According to DFT (PBEsol), Pd2Y3Zn4 (space group C2/m, No. 12) has a mean density of states in a window of roughly ±0.2 eV centred on E_F of 0.643 states/eV per atom. According to DFT-LDA, HfSe6TiZr (space group Cm, No. 8) (+2% [100] uniaxial strain) has a mean density of states in a window of roughly ±0.2 eV centred on E_F of 0.128 states/eV per atom.